{"formula": "TS geometry for migration of atomic fluorine into W(110)", "case": "1.8 fluorine atoms nm⁻², on the path linking the energetically preferred shallow (≤ 2.15 Å) and deeper (2.15–4.3 Å) subsurface positions", "xc": "rev-vdW-DF2", "h_F above the clean-surface top atomic plane [Å]": -1.99, "shortest F–W distance [Å]": 1.98, "q_Bader(F) [e]": -0.83}
{"formula": "an extra Mo atom in amorphous Ta2N", "case": "relaxed from the largest voids, mean over sites", "xc": "RPBE on r2SCAN geometries", "remark": "not checked against measurements; a learned potential made the glass", "E_sol vs. bulk Mo [eV]": 0.62}
{"formula": "anatase TiO2", "sg": "I41/amd", "case": "Li migration by the interstitial mechanism, path: the lowest for long-range travel, charge +1", "xc": "DFT-HSE06", "remark": "not checked against measurements", "activation barrier for hopping [eV]": 0.58, "activation volume for migration (positive when the barrier increases with pressure) [Å³]": 0.6, "biaxial strain sensitivity of the activation energy for migration, (001) plane, tension positive [meV/%]": 17, "minimum strain derivative of the migration barrier over orientations, uniaxial stress along [100] (tensile strain positive) [meV/%]": -42, "maximum strain derivative of the migration barrier over orientations, uniaxial stress along [100] (tensile strain positive) [meV/%]": 56}
{"formula": "gaseous Ge(CH2tBu)Cl3", "case": "name: trichloro(neopentyl)germane", "xc": "binary-encounter-Bethe (BEB) theory on Hartree-Fock orbitals with an ωB97M-V threshold", "remark": "not checked against measurements", "total electron ionization cross section at 100 eV [Å²]": 23.4, "total electron ionization cross section at 200 eV [Å²]": 18.4, "total electron ionization cross section at 500 eV [Å²]": 10.6, "total electron ionization cross section at 1000 eV [Å²]": 6.41}
{"formula": "gaseous GaMe2(O2CH)⁺", "case": "doublet, cation of: (formato)dimethylgallium", "xc": "ωB97X-D3(BJ)", "Hirshfeld charge of the gallium atom [e]": 0.69, "minimum Hirshfeld partial charge on any one CH3 ligand [e]": 0.07, "most positive sum of stockholder (Hirshfeld) atomic charges over one methyl ligand [e]": 0.29, "Hirshfeld charge on the formato ligand [e]": -0.05, "Hirshfeld spin density on Ga": 0.15, "minimum Hirshfeld spin population of an individual coordinated methyl group": 0.13}
{"formula": "Rh(acac)3* → Rh(acac)2* + acac* on H-precovered Rh(111) (5.1 H/nm²)", "case": "1.57 nm² cell, acac: acetylacetonate", "xc": "harmonic transition-state theory on r2SCAN+rVV10//rev-vdW-DF2", "remark": "the same calculation in rev-vdW-DF2 missed its lab check on clean surfaces' barriers; the energy of spin polarization is rev-vdW-DF2's; DFT didn't follow the whole path; the slab's lower magnetic state isn't used; may be too fast, as any rise to the separated fragments isn't counted", "log10 kf(200 °C) in s⁻¹": 1.2, "log10 kf(300 °C) in s⁻¹": 3.4, "log10 kf(400 °C) in s⁻¹": 4.9}
{"formula": "alpha-cristobalite SiO2 (101) surface carrying 4.9 × 10¹⁴ single silanols/cm²", "case": "band of the rock of CH3 bonded to N (the 2nd highest in wavenumber of 3 such; one mode per cell) at the reacting site after the step O-Hf(C5H5)(NMe2)2* → O-HfH(C5H5)(NMe2)* + MeN=CH2 (earlier: HfCp(NMe2)3 binds at O-H and loses NMe2 as HNMe2), cell area 1.6 nm²", "xc": "rev-vdW-DF2", "remark": "not checked against measurements; the product may have lower forms", "surface-normal component of the infrared intensity per cell [km/mol]": 0.0}
{"formula": "amorphous In-Ga-Zn-O (In:Ga:Zn = 4:2:3)", "case": "O atom (bonded to 4 In at 2.09 to 2.22 Å), pristine, quenched model 5", "xc": "HSE06 on r2SCAN geometries", "remark": "such values missed their lab check; a learned potential made the glass", "electric quadrupole coupling constant C_Q of the O-17 nucleus [MHz]": 2.63}
{"formula": "melt-quenched amorphous InGaZnO4 (quench rate 270 K/ps)", "case": "O atom (neighbours Zn at 1.92 Å (which has 4 O), Zn at 2.03 Å (4 O), In at 2.09 Å (6 O), In at 2.28 Å (6 O); 1.77 Å from the defect) at an O vacancy (charge +2; the missing O was bonded to 1 In, 1 Ga and 2 Zn; nearest metals Zn at 1.6 Å, In at 2.3 Å, Zn at 2.3 Å, Ga at 2.7 Å and In at 3.4 Å)", "xc": "LAK with a full core hole on r2SCAN geometries", "remark": "such values missed their lab check; a learned potential made the glass", "E_onset(with defect) − E_onset(without defect) for the same atom's O K-edge absorption [eV]": 0.50, "O K-edge XAS centroid shift vs. the same atom in the defect-free structure [eV]": -0.03}
{"formula": "the reaction RuH(PF3)2* → RuH(PF3)* + PF3* on Ru(0001)", "xc": "harmonic transition-state theory on RPBE//rev-vdW-DF2", "remark": "a bond is so stretched that an adsorbate may be little more than its pieces; a ligand is bound by another atom than usual", "log10 kf(200 °C) in s⁻¹": 12.7, "log10 kf(300 °C) in s⁻¹": 12.8, "log10 kf(400 °C) in s⁻¹": 12.8, "log10 of the reverse rate constant in s⁻¹ at 300 °C, per site at unit coverages": 9.6}
{"formula": "perovskite BaZrO3 with 4 Ca for Ba in 8 formula units", "case": "one quasi-random cell, stress-free, space group Pm, pseudocubic axes a ≤ b ≤ c", "xc": "DFT (LDA)", "remark": "not checked against measurements; the perovskite cell's tilts and polarity may come from its cation order; the cell is polar, so this may be a frozen ferroelectric's response; includes local shifts around the defects", "ionic contribution to the polarization based on formal charges [μC/cm2]": 8.5}
{"formula": "InP", "case": "Sb_In, defect charge +1, spin moment 1 μB, 1×10²⁰ defects per cm³, phonon-electron scattering not included", "xc": "r2SCAN + T-matrix and Boltzmann transport", "remark": "this method missed its lab check on dopants that give free carriers; the defect's scattering is probably a little low; leaves out scattering by the defect's spin or reorientation", "mean phonon-defect scattering rate τ⁻¹ at a frequency of 0.5 THz [ns⁻¹]": 0.42, "mean phonon-defect scattering rate τ⁻¹ at a frequency of 1 THz [ns⁻¹]": 16, "mean phonon-defect scattering rate τ⁻¹ at a frequency of 1.5 THz [ns⁻¹]": 120, "mean phonon-defect scattering rate τ⁻¹ at a frequency of 2 THz [ns⁻¹]": 42, "mean phonon-defect scattering rate τ⁻¹ at a frequency of 3 THz [ns⁻¹]": 17}
{"formula": "amorphous In-Ga-Zn-O (In:Ga:Zn = 2:1:2)", "case": "In atom (with a share of the trapped electrons; neighbours O at 2.16, 2.18, 2.35, 2.46 and 2.47 Å; nearest metal In at 2.81 Å; 4.37 Å from the defect) at interstitial H (charge -1; as a hydroxyl; nearest metals Ga at 2.3 Å, In at 2.4 Å, Zn at 2.7 Å, In at 2.7 Å and Zn at 2.8 Å)", "xc": "HSE06 on r2SCAN geometries", "remark": "such values missed their lab check, which had only other elements; a learned potential made the glass; it may ionize in a larger cell; metals trap two of the electrons, and in HSE06 such forms are almost never as stable as charge +1", "C_Q (e²qQ/h) of ¹¹⁵In [MHz]": -363, "asymmetry ηQ of the quadrupole coupling tensor": 0.47}
{"formula": "aqueous F⁻ association ([CoF2(H2O)4] + F⁻ = [CoF3(H2O)2]⁻ + 2 H2O)", "xc": "LC-ωPBE-D3(BJ)/SMD//B3LYP-D4 with no outer waters", "remark": "the same calculation in ωB97M-V/SMD missed its lab check; the method's mean absolute error on like measurements is 8.8 log units", "log10 of the stability constant at 25 °C": 11.0}
{"formula": "clean Mo(110)", "case": "ordered monolayer of the sulfonic acid C12H26O3S (R-SO3H → RSO3* + ½ H2, R = dodecyl), 4.77 molecules/nm², 1 per cell", "xc": "r2SCAN+rVV10 on rev-vdW-DF2 geometries", "remark": "not checked against measurements", "reaction energy per molecule relative to the uncoated surface and gas-phase molecules (negative = favorable) [eV]": -3.74, "Φ_bare [eV]": 4.76}
{"formula": "amorphous In-Ga-Zn-O (In:Ga:Zn = 2:1:1)", "case": "O atom (bonded to 2 In and 1 Ga; 3.08 Å from the defect) at interstitial H (charge -1; as H on metal; nearest metals In at 1.9 Å, In at 2.0 Å, Ga at 3.2 Å, Ga at 3.3 Å and In at 3.3 Å)", "xc": "LAK on r2SCAN geometries", "remark": "such values missed their lab check; a learned potential made the glass; usually not the lowest form at this charge", "electric quadrupole coupling constant C_Q of the O-17 nucleus [MHz]": 5.30}
{"formula": "CH3Cl adsorbed on Si-terminated ZrSi2(021) (axes c < a < b)", "xc": "optB88-vdW//rev-vdW-DF2", "remark": "the same calculation in rev-vdW-DF2 missed its lab check on binding energies", "harmonic Gibbs free energy of adsorption at 10 Pa and 200 °C [eV]": 0.62, "harmonic Gibbs free energy of adsorption at 10 Pa and 300 °C [eV]": 0.84, "harmonic Gibbs free energy of adsorption at 10 Pa and 400 °C [eV]": 1.06}
{"formula": "Al", "sg": "Fm-3m", "case": "(111) cleavage with Co replacing Al atoms at the fracture plane, 3.63 Co atoms/nm² (1 per 4 primitive surface cells), charge-neutral supercell, cleaved between atomic layers 2.30 Å apart", "xc": "DFT-r2SCAN", "rigid decohesion energy at an opening of 2.2 Å [J/m2]": 1.937, "rigid separation energy in the large-separation limit [J/m2]": 2.155}
{"formula": "β-Si3N4(0001) with 6.0 NH2 and 6.0 NH per nm²", "case": "band of the symmetric C-H stretch of CH2 bonded to two C (mixed with the symmetric C-H stretch of CH3 bonded to C; one mode per cell) at the reacting site after the step N-H* + Si(nPr)Cl3 → N-Si(nPr)Cl2* + HCl, 1.5 nm² cell", "xc": "r2SCAN+rVV10", "remark": "not checked against measurements; the product may have lower forms", "surface-normal component of the infrared intensity per cell [km/mol]": 0.0}
{"formula": "gas-phase dissociative electron attachment e⁻ + Ta(NtBu)(NEt2)3 → Ta(NEt2)3⁻ + NtBu", "xc": "ωB97M-V//ωB97X-D3(BJ)", "remark": "not checked against measurements; the double hybrid and the other functionals disagree", "thermochemical threshold Eth(0 K) [eV]": 6.35}
{"formula": "CaF2-type CoSi2", "case": "Ta_Co", "xc": "RPBE", "remark": "not checked against measurements", "trace of the relaxation volume tensor [Å³]": 13.5, "lower bound over defect orientations of the formation energy change per unit tensile biaxial strain in the (001) plane [meV/%]": -339, "maximum dE_f/dε over defect orientations for biaxial tensile strain in the (001) plane [meV/%]": 8, "strain sensitivity of the defect formation energy under [100] uniaxial tensile stress, signed minimum over orientations [meV/%]": -104, "maximum ∂E_form/∂ε over orientations, uniaxial tension along [100] with lateral relaxation [meV/%]": 109}
{"formula": "one Li atom on free-standing pristine monolayer 1T-ZrS2", "case": "where it lands", "xc": "r2SCAN+rVV10", "remark": "this method missed its lab check", "atom-to-midplane distance of the sheet [Å]": 2.67}
{"formula": "free-standing (010) slab of nonpolar orthorhombic (Pbcn) Hf0.5Zr0.5O2 with 6 cation layers", "case": "Miller indices referred to a 4.9 × 5.7 × 5.2 Å cell, alternating Hf and Zr planes, 2 H2O adsorbed per 26 Å² cell on each surface", "xc": "LDA on r2SCAN+rVV10 geometries", "remark": "the same calculation in r2SCAN+rVV10 missed its lab check; it may have no barrier to the lower form; only metastable", "γ_surf (mean of both faces, relative to the crystal and free H2O at 0 K) [J/m2]": -0.46, "E_ads per H2O on the clean slab (negative if exothermic) [eV]": -1.596}
{"formula": "H interstitial in amorphous In-Ga-O (In:Ga = 1:2)", "case": "charge -1, hydroxyl O bonded to Ga at 2.02 Å and In at 2.26 and 2.35 Å, next O at 1.71 Å from H", "xc": "DFT-r2SCAN", "remark": "a learned potential made the glass; this method's wavenumbers just missed their lab check", "harmonic O-H stretching frequency [cm^-1]": 3146, "length of the O–H bond [Å]": 0.994, "net Bader charge of H [e]": 0.62}